| Crystal | Case | Theory | H-I distance (bond that the reaction forms) [Å] | H-I Mayer bond order (bond that the reaction forms) |
|---|---|---|---|---|
| the reactant complex of the gas-phase protolysis MoO2I2 + (CH3)3CNH2 → MoO2((CH3)3CNH)I + HI | singlet | ωB97X-D3(BJ) | 2.73 | 0.03 |